Calculated properties

detailed balance with unit sticking on rev-vdW-DF2 run on CH3CHNCH3 adsorbed on Al/Cu-terminated η2-CuAl(001) (axes b < c < a) (remark: this method missed its lab check on binding energies) finished: log10 of the thermal desorption rate constant k_des in s⁻¹ at 200 °C = -0.2, log10 of the thermal desorption rate constant k_des in s⁻¹ at 300 °C = 3.0, log10 of the thermal desorption rate constant k_des in s⁻¹ at 400 °C = 5.2
detailed balance with unit sticking on optB88-vdW//rev-vdW-DF2 run on Al(CH3CH(CH2)CH3)2Cl(ads) on Ni2Al3(10-11) (Al termination) (remark: the same calculation in rev-vdW-DF2 missed its lab check on binding energies) finished: log10 of the thermal desorption rate constant k_des in s⁻¹ at 200 °C = -4.0, log10 of the thermal desorption rate constant k_des in s⁻¹ at 300 °C = -0.1, log10 of the thermal desorption rate constant k_des in s⁻¹ at 400 °C = 2.6
detailed balance with unit sticking on rev-vdW-DF2 run on NiCp(NO) adsorbed on Al-terminated NiAl(100) (remark: this method missed its lab check on binding energies; an adsorbate's ring lies on the surface, and has nearly left its metal) finished: log10 of the thermal desorption rate constant k_des in s⁻¹ at 200 °C = -23.0, log10 of the thermal desorption rate constant k_des in s⁻¹ at 300 °C = -15.8, log10 of the thermal desorption rate constant k_des in s⁻¹ at 400 °C = -10.8